crystal  symmetry  case  theory  DOS near E$_F$ (about ±0.2 eV) [states/eV per atom]
Ta$_5$Mo(110) slab  P4/mmm  film thickness 9.2 Å  r2SCAN+SOC  1.074
La$_5$P$_4$As  -  (001) surface slab, ~11 Å slab cut parallel to {110} of the cubic parent structure, with Sc occupying the outermost La sites  PBEsol+SOC  0.608